Computed values

VCd3 (Pm-3m, cubic), -1.5% uniaxial strain along [110], other dimensions held
functional: AM05
remark: not the ground state; doubtful: the run may have ended in a false, metastable or unconverged electronic or spin state
net moment: 0.47 μB per atom

C2CdN2Se2 (P21/c, monoclinic)
functional: HSE06+D3(BJ)
remark: doubtful
hole mass (harmonic mean over directions): 1.141 m_e

Co2Pd2Ni3 (Imm2, orthorhombic)
functional: r2SCAN
net moment: 0.98 μB per atom

Pd3ZrSSe4 (P3m1, trigonal)
functional: r2SCAN
calculated band gap: 0.00 eV

UNi4Al (F-43m, cubic), +1% biaxial strain in the (001) plane
functional: r2SCAN
lowest optical phonon at the zone centre (negative if imaginary): -52.50 cm⁻¹

Sr2CN2H2 (P-3m1, trigonal)
functional: HSE06+BSE
binding energy of the lowest direct exciton: 0.951 eV
energy of the lowest bright exciton: 3.915 eV
refractive index at 589 nm with excitons: 2.007

C14H14N4O4 (P-1)
functional: HISS
calculated band gap: 3.80 eV

SrGeBr6 (Fm-3m, cubic)
functional: SevenNet-0 (machine-learned potential)
remark: without LO-TO splitting
top optical phonon: 220 cm⁻¹

Nb2W3Mo4 (P-3m1, trigonal)
functional: MACE-MPA-0 (machine-learned potential)
volume: 16.3 Å³ per atom

Na2ScBiSe2S2 (P2/m), +1% biaxial strain in the (001) plane
functional: vdW-DF-cx
hole mass (harmonic mean over directions): 0.416 m_e
energy relative to the unstrained cell: 1.330 meV/atom
mean in-plane stress, positive in tension: 1.009 GPa

Hf2CSe MAX phase
functional: PBEsol
elastic constant C33: 334.8 GPa
elastic constant C44: 149.6 GPa
Poisson's ratio (Hill average): 0.214
longitudinal speed of sound in a polycrystal: 5.345 km/s
transverse speed of sound in a polycrystal: 3.224 km/s
elastic Debye temperature: 426.5 K

Ca2Zr2S3O3 (Fmm2)
functional: PBEsol
energy of formation: -2.54 eV per atom